We ran r2SCAN meta-GGA on an In atom (bonded to 6 O; 3.46 Å from the defect) at an O vacancy holding one H (charge -1; as H on metal; the missing O was bonded to 3 In and 1 Zn; nearest metals Zn at 1.7 Å, In at 2.1 Å, In at 2.4 Å, In at 2.5 Å and In at 3.5 Å) in amorphous oxide with a metal composition of In:Ga:Zn = 3:1:2 (remark: such values missed their lab check, which had only other elements; a learned potential made the glass; it may ionize in a larger cell; metals trap two of the electrons, and in HSE06 such forms are almost never as stable as charge +1) and found that its ¹¹⁵In quadrupole coupling C_Q (eQV_zz/h) is 245 MHz and its η (EFG) is 0.19. We ran r2SCAN with semicore states on an In atom (bonded to 5 O at 2.05 to 2.29 Å) in amorphous oxide with a metal composition of In:Ga:Zn = 3:2:1 (pristine structure from quench run 1) (remark: such values missed their lab check, which had only other elements; a learned potential made the glass) and found that its ¹¹⁵In quadrupole coupling C_Q (eQV_zz/h) is 224 MHz. When an In atom (bonded to 5 O; to 6 O without the defect; 2.40 Å from the defect) at an O vacancy (charge +2; the missing O was bonded to 1 In, 1 Ga and 1 Zn; nearest metals In at 2.4 Å, Zn at 2.4 Å, Ga at 3.2 Å, Ga at 3.3 Å and In at 3.4 Å) in amorphous oxide with a metal composition of In:Ga:Zn = 1:3:2 is calculated with HSE06 on r2SCAN geometries (remark: such values missed their lab check, which had only other elements; a learned potential made the glass; includes a lasting rearrangement of the glass), the ¹¹⁵In quadrupole coupling C_Q (eQV_zz/h) is -160 MHz. When an In atom (with a share of the trapped electrons; neighbours O at 2.10, 2.14 and 2.14 Å; nearest metal Zn at 2.54 Å; 4.03 Å from the defect) at interstitial H (charge -1; as a hydroxyl; nearest metals Zn at 2.4 Å, In at 2.5 Å, Zn at 2.7 Å, Zn at 2.7 Å and In at 2.9 Å) in amorphous oxide with a metal composition of In:Ga:Zn = 2:1:2 is calculated with LAK on r2SCAN geometries (remark: such values missed their lab check, which had only other elements; a learned potential made the glass; metals trap two of the electrons, and in HSE06 such forms are almost never as stable as charge +1; includes a lasting rearrangement of the glass), the ¹¹⁵In quadrupole coupling C_Q (eQV_zz/h) is -287 MHz and the η (EFG) is 0.47. When an In atom (with a share of the trapped electrons; neighbours O at 2.16, 2.17, 2.26 and 2.27 Å; nearest metal In at 2.79 Å; 3.98 Å from the defect) at interstitial H (charge -1; as a hydroxyl; nearest metals Zn at 2.4 Å, Zn at 2.5 Å, In at 2.8 Å, In at 2.9 Å and In at 2.9 Å) in amorphous In-Ga-Zn oxide (In:Ga:Zn = 2:2:1) is calculated with LAK on r2SCAN geometries (remark: such values missed their lab check, which had only other elements; a learned potential made the glass; metals trap two of the electrons, and in HSE06 such forms are almost never as stable as charge +1; includes a lasting rearrangement of the glass; the sign means little, as η is near 1), the ¹¹⁵In quadrupole coupling C_Q (eQV_zz/h) is -282 MHz and the η (EFG) is 0.88. We ran r2SCAN with semicore states on an In atom (bonded to 6 O at 2.10 to 2.26 Å) in amorphous oxide with a metal composition of In:Ga:Zn = 10:1:1 (pristine structure from quench run 2) (remark: such values missed their lab check, which had only other elements; a learned potential made the glass) and found that its ¹¹⁵In quadrupole coupling C_Q (eQV_zz/h) is -132 MHz. We ran HSE06 on r2SCAN geometries on an In atom (bonded to 4 O; to 5 O without the defect; 2.40 Å from the defect) at an O vacancy (charge 0; the missing O was bonded to 2 In and 2 Zn; nearest metals In at 1.7 Å, Zn at 2.2 Å, In at 2.4 Å, Zn at 2.6 Å and Zn at 3.3 Å) in In-Zn-O in the amorphous phase (In:Zn at. ratio 2:1) (remark: such values missed their lab check, which had only other elements; a learned potential made the glass) and found that its ¹¹⁵In quadrupole coupling C_Q (eQV_zz/h) is 271 MHz. When an In atom (bonded to 5 O; to 6 O without the defect; 2.37 Å from the defect) at an O vacancy holding one H (charge +1; as H on metal; the missing O was bonded to 2 In, 1 Ga and 1 Zn; nearest metals Ga at 2.0 Å, In at 2.3 Å, Zn at 2.3 Å, In at 2.4 Å and Zn at 3.3 Å) in amorphous InGaZnO4 is calculated with LAK on r2SCAN geometries (remark: such values missed their lab check, which had only other elements; a learned potential made the glass; the sign means little, as η is near 1), the ¹¹⁵In quadrupole coupling C_Q (eQV_zz/h) is 207 MHz. We ran r2SCAN meta-GGA on an In atom (bonded to 5 O; 3.71 Å from the defect) at an O vacancy (charge +2; the missing O was bonded to 2 In and 1 Ga; nearest metals In at 2.2 Å, In at 2.4 Å, Ga at 2.8 Å, Ga at 3.1 Å and Ga at 3.4 Å) in In-Ga-O in the amorphous phase (In:Ga at. ratio 1:1) (remark: such values missed their lab check, which had only other elements; a learned potential made the glass; includes a lasting rearrangement of the glass) and found that its ¹¹⁵In quadrupole coupling C_Q (eQV_zz/h) is -185 MHz and its η (EFG) is 0.18. We ran r2SCAN with semicore states on an In atom (bonded to 5 O at 2.04 to 2.22 Å) in amorphous In-Ga oxide (In:Ga = 3:1) (defect-free, quenched sample 1) (remark: such values missed their lab check, which had only other elements; a learned potential made the glass) and found that its ¹¹⁵In quadrupole coupling C_Q (eQV_zz/h) is -219 MHz. When an In atom (neighbours O at 2.13, 2.22, 2.25, 2.27 and 2.36 Å; H at 1.91 Å; nearest metal Ga at 3.17 Å; 1.91 Å from the defect) at an O vacancy holding one H (charge +1; as H on metal; the missing O was bonded to 3 In and 1 Ga; nearest metals In at 2.1 Å, Ga at 2.2 Å, In at 2.3 Å, In at 2.7 Å and Zn at 3.0 Å) in amorphous In-Ga-Zn oxide (In:Ga:Zn = 4:1:1) is calculated with LAK on r2SCAN geometries (remark: such values missed their lab check, which had only other elements; a learned potential made the glass), the ¹¹⁵In quadrupole coupling C_Q (eQV_zz/h) is -190 MHz and the η (EFG) is 0.50. When an In atom (bonded to 5 O; 2.94 Å from the defect) at an O vacancy (charge +2; the missing O was bonded to 3 In; nearest metals In at 2.5 Å, In at 2.7 Å, In at 2.8 Å, In at 2.9 Å and In at 3.6 Å) in amorphous In2O3 is calculated with r2SCAN meta-GGA (remark: such values missed their lab check, which had only other elements; a learned potential made the glass), the ¹¹⁵In quadrupole coupling C_Q (eQV_zz/h) is 189 MHz and the η (EFG) is 0.49. We ran HSE06 on r2SCAN geometries on an In atom (bonded to 6 O; to 5 O without the defect; 3.88 Å from the defect) at an O vacancy (charge 0; the missing O was bonded to 1 In, 1 Ga and 2 Zn; nearest metals Ga at 1.7 Å, In at 1.9 Å, Zn at 2.0 Å, Zn at 2.6 Å and Ga at 2.8 Å) in amorphous oxide with a metal composition of In:Ga:Zn = 2:1:3 (remark: such values missed their lab check, which had only other elements; a learned potential made the glass; it may ionize in a larger cell) and found that its ¹¹⁵In quadrupole coupling C_Q (eQV_zz/h) is 137 MHz. When an In atom (bonded to 6 O at 2.09 to 2.49 Å) in In-Ga-O in the amorphous phase (In:Ga at. ratio 2:1) (pristine structure from quench run 1) is calculated with r2SCAN meta-GGA (remark: such values missed their lab check, which had only other elements; a learned potential made the glass), the ¹¹⁵In quadrupole coupling C_Q (eQV_zz/h) is 224 MHz and the η (EFG) is 0.82. When an In atom (bonded to 5 O; 3.60 Å from the defect) at an O vacancy (charge +2; the missing O was bonded to 2 In and 1 Zn; nearest metals Zn at 2.1 Å, In at 2.4 Å, In at 2.4 Å, Zn at 3.0 Å and In at 3.3 Å) in amorphous oxide with a metal composition of In:Ga:Zn = 5:1:6 is calculated with LAK on r2SCAN geometries (remark: such values missed their lab check, which had only other elements; a learned potential made the glass; includes a lasting rearrangement of the glass), the ¹¹⁵In quadrupole coupling C_Q (eQV_zz/h) is 168 MHz. We ran r2SCAN meta-GGA on an In atom (bonded to 6 O; 3.97 Å from the defect) at an O vacancy holding one H (charge +1; as H on metal; the missing O was bonded to 3 Ga; nearest metals Ga at 1.9 Å, Ga at 2.1 Å, Ga at 2.3 Å, In at 3.0 Å and Ga at 3.4 Å) in In-Ga-O in the amorphous phase (In:Ga at. ratio 1:5) (remark: such values missed their lab check, which had only other elements; a learned potential made the glass) and found that its ¹¹⁵In quadrupole coupling C_Q (eQV_zz/h) is -201 MHz and its η (EFG) is 0.77. When an In atom (bonded to 5 O and 1 H; to 5 O without the defect; 1.89 Å from the defect) at an O vacancy holding two H (charge 0; as two H on metals; the missing O was bonded to 3 In and 1 Zn; nearest metals In at 2.0 Å, In at 2.5 Å, Zn at 2.5 Å, In at 2.7 Å and In at 2.8 Å) in amorphous In-Ga-Zn oxide (In:Ga:Zn = 5:1:3) is calculated with HSE06 on r2SCAN geometries (remark: such values missed their lab check, which had only other elements; a learned potential made the glass; includes a lasting rearrangement of the glass), the ¹¹⁵In quadrupole coupling C_Q (eQV_zz/h) is 196 MHz. We ran HSE06 on r2SCAN geometries on an In atom (bonded to 5 O at 2.08 to 2.24 Å) in In-Zn-O in the amorphous phase (In:Zn at. ratio 1:2) (pristine structure from quench run 2) (remark: such values missed their lab check, which had only other elements; a learned potential made the glass) and found that its ¹¹⁵In quadrupole coupling C_Q (eQV_zz/h) is 199 MHz. When an In atom (bonded to 6 O at 2.08 to 2.40 Å) (the higher in coupling of 2 such) in amorphous In-Ga-Zn oxide (In:Ga:Zn = 4:2:3) (defect-free, quenched sample 2) is calculated with LAK on r2SCAN geometries (remark: such values missed their lab check, which had only other elements; a learned potential made the glass), the ¹¹⁵In quadrupole coupling C_Q (eQV_zz/h) is 274 MHz. When an In atom (with a share of the trapped electrons; neighbours O at 2.06, 2.07, 2.26 and 2.32 Å; nearest metal In at 2.92 Å; 5.35 Å from the defect) at interstitial H (charge -1; as a hydroxyl; nearest metals In at 2.5 Å, In at 2.6 Å, In at 2.6 Å, Ga at 2.9 Å and In at 3.0 Å) in amorphous oxide with a metal composition of In:Ga:Zn = 1:2:1 is calculated with HSE06 on r2SCAN geometries (remark: such values missed their lab check, which had only other elements; a learned potential made the glass; it may ionize in a larger cell; metals trap two of the electrons, and in HSE06 such forms are almost never as stable as charge +1; includes a lasting rearrangement of the glass), the ¹¹⁵In quadrupole coupling C_Q (eQV_zz/h) is -303 MHz and the η (EFG) is 0.85. When an In atom (bonded to 6 O; 3.32 Å from the defect) at interstitial H (charge -1; as a hydroxyl; nearest metals Ga at 2.5 Å, In at 2.5 Å, In at 2.6 Å, In at 2.7 Å and Zn at 2.8 Å) in amorphous oxide with a metal composition of In:Ga:Zn = 1:1:4 is calculated with LAK on r2SCAN geometries (remark: such values missed their lab check, which had only other elements; a learned potential made the glass; it may ionize in a larger cell; metals trap two of the electrons, and in HSE06 such forms are almost never as stable as charge +1; includes a lasting rearrangement of the glass), the ¹¹⁵In quadrupole coupling C_Q (eQV_zz/h) is 224 MHz. When an In atom (bonded to 6 O; 2.50 Å from the defect) at an O vacancy holding two H (charge +2; as one H on metal and a hydroxyl; the missing O was bonded to 3 In; nearest metals In at 1.8 Å, In at 2.5 Å, In at 2.7 Å, Zn at 3.3 Å and In at 3.5 Å) in amorphous oxide with a metal composition of In:Ga:Zn = 3:1:1 is calculated with r2SCAN meta-GGA (remark: such values missed their lab check, which had only other elements; a learned potential made the glass), the ¹¹⁵In quadrupole coupling C_Q (eQV_zz/h) is -297 MHz and the η (EFG) is 0.43. When an In atom (bonded to 4 O and 1 H; to 5 O without the defect; 2.05 Å from the defect) at an O vacancy holding two H (charge +2; as one H on metal and a hydroxyl; the missing O was bonded to 3 In and 1 Zn; nearest metals Zn at 1.9 Å, In at 2.0 Å, In at 2.3 Å, In at 2.9 Å and Zn at 3.7 Å) in amorphous oxide with a metal composition of In:Ga:Zn = 1:1:2 is calculated with HSE06 on r2SCAN geometries (remark: such values missed their lab check, which had only other elements; a learned potential made the glass), the ¹¹⁵In quadrupole coupling C_Q (eQV_zz/h) is 240 MHz. When an In atom (bonded to 5 O at 2.01 to 2.45 Å) in amorphous oxide with a metal composition of In:Ga:Zn = 2:1:1 (pristine structure from quench run 3) is calculated with r2SCAN meta-GGA (remark: such values missed their lab check, which had only other elements; a learned potential made the glass), the ¹¹⁵In quadrupole coupling C_Q (eQV_zz/h) is -403 MHz and the η (EFG) is 0.29. We ran HSE06 on r2SCAN geometries on an In atom (bonded to 5 O at 2.12 to 2.24 Å) in In-Zn-O in the amorphous phase (In:Zn at. ratio 1:5) (pristine structure from quench run 1) (remark: such values missed their lab check, which had only other elements; a learned potential made the glass) and found that its ¹¹⁵In quadrupole coupling C_Q (eQV_zz/h) is -167 MHz. We ran LAK on r2SCAN geometries on an In atom (with a share of the trapped electrons; neighbours O at 2.09, 2.13, 2.22 and 2.39 Å; nearest metal Zn at 2.88 Å; 4.98 Å from the defect) at interstitial H (charge -1; as a hydroxyl; nearest metals Zn at 2.2 Å, Zn at 2.4 Å, In at 2.6 Å, In at 2.6 Å and In at 2.7 Å) in In-Zn-O in the amorphous phase (In:Zn at. ratio 1:1) (remark: such values missed their lab check, which had only other elements; a learned potential made the glass; metals trap two of the electrons, and in HSE06 such forms are almost never as stable as charge +1; includes a lasting rearrangement of the glass) and found that its ¹¹⁵In quadrupole coupling C_Q (eQV_zz/h) is -269 MHz and its η (EFG) is 0.20.